First-principles data

When hexagonal GaGeAsS [P-6m2, hexagonal] (carriers: holes) is calculated with a model fitted to full electron-phonon transport (PBEsol, on bands fitted to HSE06's, with spin-orbit coupling), the peak directionally averaged thermoelectric power factor for holes, predicted by a model fit to full matrix elements is 13 μW/(cm K²).
We ran a model fitted to full electron-phonon transport (PBEsol, on bands fitted to HSE06's) on SnGeO3 [R-3] (carriers: holes) and found that its peak directionally averaged thermoelectric power factor for holes, predicted by a model fit to full matrix elements is 4.9 μW/(cm K²).
We ran a model fitted to full electron-phonon transport (PBEsol, on bands fitted to HSE06's, with spin-orbit coupling) on WMoTe4 [P-6m2] (carriers: holes) and found that its peak directionally averaged thermoelectric power factor for holes, predicted by a model fit to full matrix elements is 46 μW/(cm K²).
When HgCd2BeTe4 [P-4m2] (carriers: holes) is calculated with a model fitted to full electron-phonon transport (PBEsol, on bands fitted to HSE06's, with spin-orbit coupling), the peak directionally averaged thermoelectric power factor for holes, predicted by a model fit to full matrix elements is 8.1 μW/(cm K²).
When trigonal Y2SeS2 [P-3m1, trigonal] (carriers: holes) is calculated with a model fitted to full electron-phonon transport (PBEsol, on bands fitted to HSE06's), the peak directionally averaged thermoelectric power factor for holes, predicted by a model fit to full matrix elements is 2.4 μW/(cm K²).
When uzonite (As4S5) is calculated with a model fitted to full electron-phonon transport (PBEsol, on bands fitted to HSE06's), the peak directionally averaged thermoelectric power factor for holes, predicted by a model fit to full matrix elements is 3.3 μW/(cm K²).
When AgMgBeAlTe4 [I-4] (carriers: holes) is calculated with a model fitted to full electron-phonon transport (PBEsol, on bands fitted to HSE06's, with spin-orbit coupling), the peak directionally averaged thermoelectric power factor for holes, predicted by a model fit to full matrix elements is 12 μW/(cm K²).
When MoS2 [P63/mmc] is calculated with a model fitted to full electron-phonon transport (PBEsol, on bands fitted to HSE06's), the peak directionally averaged thermoelectric power factor for holes, predicted by a model fit to full matrix elements is 35 μW/(cm K²).
We ran a model fitted to full electron-phonon transport (PBEsol, on bands fitted to HSE06's, with spin-orbit coupling) on cubic HfOS [P213, cubic] (carriers: holes) and found that its peak directionally averaged thermoelectric power factor for holes, predicted by a model fit to full matrix elements is 7.9 μW/(cm K²).
We ran a model fitted to full electron-phonon transport (PBEsol, on bands fitted to HSE06's) on orthorhombic SiC [Pnnm, orthorhombic] (carriers: holes) and found that its peak directionally averaged thermoelectric power factor for holes, predicted by a model fit to full matrix elements is 40 μW/(cm K²).
We ran a model fitted to full electron-phonon transport (PBEsol, on bands fitted to HSE06's, with spin-orbit coupling) on trigonal Mg3As2 (carriers: holes) and found that its peak directionally averaged thermoelectric power factor for holes, predicted by a model fit to full matrix elements is 5.5 μW/(cm K²).
We ran a model fitted to full electron-phonon transport (PBEsol, on bands fitted to HSE06's, with spin-orbit coupling) on hexagonal GaSiAsSe [P-6m2, hexagonal] and found that its peak directionally averaged thermoelectric power factor for holes, predicted by a model fit to full matrix elements is 12 μW/(cm K²).
We ran a model fitted to full electron-phonon transport (PBEsol, on bands fitted to HSE06's, with spin-orbit coupling) on rock-salt CaPo (carriers: holes) and found that its peak directionally averaged thermoelectric power factor for holes, predicted by a model fit to full matrix elements is 7.0 μW/(cm K²).
When trigonal LiAl3SiSb2 [P3m1, trigonal] (carriers: holes) is calculated with a model fitted to full electron-phonon transport (PBEsol, on bands fitted to HSE06's, with spin-orbit coupling), the peak directionally averaged thermoelectric power factor for holes, predicted by a model fit to full matrix elements is 20 μW/(cm K²).
When β-GaS [P63/mmc, hexagonal] is calculated with a model fitted to full electron-phonon transport (PBEsol, on bands fitted to HSE06's), the peak directionally averaged thermoelectric power factor for holes, predicted by a model fit to full matrix elements is 7.3 μW/(cm K²).
We ran a model fitted to full electron-phonon transport (PBEsol, on bands fitted to HSE06's, with spin-orbit coupling) on monoclinic Cd2Si2AsP3 [C2, monoclinic] (carriers: holes) and found that its peak directionally averaged thermoelectric power factor for holes, predicted by a model fit to full matrix elements is 13 μW/(cm K²).
When rhombohedral WSe2 [R3m, rhombohedral] (carriers: holes) is calculated with a model fitted to full electron-phonon transport (PBEsol, on bands fitted to HSE06's), the peak directionally averaged thermoelectric power factor for holes, predicted by a model fit to full matrix elements is 30 μW/(cm K²).
When CdBe3Te4 [P-4m2] (carriers: holes) is calculated with a model fitted to full electron-phonon transport (PBEsol, on bands fitted to HSE06's, with spin-orbit coupling), the peak directionally averaged thermoelectric power factor for holes, predicted by a model fit to full matrix elements is 8.4 μW/(cm K²).
We ran a model fitted to full electron-phonon transport (PBEsol, on bands fitted to HSE06's, with spin-orbit coupling) on orthorhombic InGa4AlN6 [Pmm2, orthorhombic] (carriers: holes) and found that its peak directionally averaged thermoelectric power factor for holes, predicted by a model fit to full matrix elements is 15 μW/(cm K²).
We ran a model fitted to full electron-phonon transport (PBEsol, on bands fitted to HSE06's) on orthorhombic GeS and found that its peak directionally averaged thermoelectric power factor for holes, predicted by a model fit to full matrix elements is 2.5 μW/(cm K²).
When tetragonal ZnBe3Se4 [P-4m2, tetragonal] (carriers: holes) is calculated with a model fitted to full electron-phonon transport (PBEsol, on bands fitted to HSE06's, with spin-orbit coupling), the peak directionally averaged thermoelectric power factor for holes, predicted by a model fit to full matrix elements is 9.0 μW/(cm K²).
When β-GaSe [P63/mmc] (carriers: holes) is calculated with a model fitted to full electron-phonon transport (PBEsol, on bands fitted to HSE06's, with spin-orbit coupling), the peak directionally averaged thermoelectric power factor for holes, predicted by a model fit to full matrix elements is 7.0 μW/(cm K²).
When cubic ZrOS (carriers: holes) is calculated with a model fitted to full electron-phonon transport (PBEsol, on bands fitted to HSE06's, with spin-orbit coupling), the peak directionally averaged thermoelectric power factor for holes, predicted by a model fit to full matrix elements is 9.0 μW/(cm K²).
When Mo2SeS3 [P3m1] is calculated with a model fitted to full electron-phonon transport (PBEsol, on bands fitted to HSE06's), the peak directionally averaged thermoelectric power factor for holes, predicted by a model fit to full matrix elements is 18 μW/(cm K²).